Simulation summary

r²SCAN+rVV10 predicts that tetragonal LuPbBi in P4/nmm, tetragonal has a crystal density of 11.42 g/cc, an E_hull (compound itself excluded from the hull) of 177 meV/atom, an energy of cohesion of 3.85 eV per atom and an electronic DOS g(E_F) of 0.44 per eV per atom.
When HfC (Fm-3m) is measured, the density is 12.3 g/cm³ (fcc) and the cohesive energy is 1510 kJ/mol (B1). r²SCAN+rVV10 gives rock-salt HfC in Fm-3m a crystal density of 12.74 g/cc, an energy of cohesion of 8.32 eV per atom and an electronic DOS g(E_F) of 0.12 per eV per atom.
DFT (r2SCAN) predicts that hexagonal Nb3GaB4 in P-6m2, hexagonal has a crystal density of 7.21 g/cc, an E_hull (compound itself excluded from the hull) of 13 meV/atom, an energy of cohesion of 6.59 eV per atom and an electronic DOS g(E_F) of 0.33 per eV per atom.
DFT (r2SCAN) gives Bi2Ga4O9 in Pbam a crystal density of 7.14 g/cc and an energy of cohesion of 4.61 eV per atom.
DFT-LDA gives Li5Pt2 in P4/mbm a crystal density of 7.09 g/cc and an electronic DOS g(E_F) of 0.28 per eV per atom.
Experiment gives VO(OH)2 (duttonite, C2/c) a density of 3.24 g/cm³. r²SCAN+D4 gives orthorhombic vanadyl hydroxide in Cmcm, orthorhombic a crystal density of 3.41 g/cc.
DFT (r2SCAN) predicts that LiLa2VO6 in P21/c has a crystal density of 6.13 g/cc, an E_hull (compound itself excluded from the hull) of 53 meV/atom and an energy of cohesion of 6.31 eV per atom.
DFT (r2SCAN) predicts that monoclinic Sr2ScTaO6 in P21/c, monoclinic has a crystal density of 6.30 g/cc, an E_hull (compound itself excluded from the hull) of -76 meV/atom and an energy of cohesion of 6.76 eV per atom.
r²SCAN+rVV10 predicts that cubic Ag3AuI4 in Pm-3m, cubic has a crystal density of 7.75 g/cc, an energy of cohesion of 2.53 eV per atom and an electronic DOS g(E_F) of 0.139 per eV per atom.
In the lab, BaBrCl (Pnma) shows a density of 4.5 g/cm³ (Eu-doped). r²SCAN+rVV10 predicts that cubic barium bromochloride in F-43m, cubic has a crystal density of 4.00 g/cc, an E_hull (compound itself excluded from the hull) of 72 meV/atom and an energy of cohesion of 4.43 eV per atom.
DFT (PBEsol) predicts that cubic La6LuGa in Fm-3m, cubic has a crystal density of 7.41 g/cc and an electronic DOS g(E_F) of 0.95 per eV per atom.
DFT (r2SCAN) predicts that monoclinic InGa8Sn in P2/m, monoclinic has a crystal density of 6.32 g/cc, an energy of cohesion of 2.71 eV per atom and an electronic DOS g(E_F) of 0.357 per eV per atom.